compound; space group; theory; result
Al2TaTi3C2; P3m1; r2SCAN; "free-carrier plasma frequency 3.21 eV; rms Fermi velocity ⟨v_F²⟩^(1/2) 4.07 ×10⁵ m/s; product of resistivity and mean free path 21.1 ×10⁻¹⁶ Ω m²; ħω_p,min 2.17 eV; largest intraband plasma frequency 3.62 eV; product of bulk resistivity and mean free path (ρ0λ) along the optimal axis 17.0 ×10⁻¹⁶ Ω m²"
CsCl-type TlCa; Pm-3m; r2SCAN; calculated band gap with SOC 0.00 eV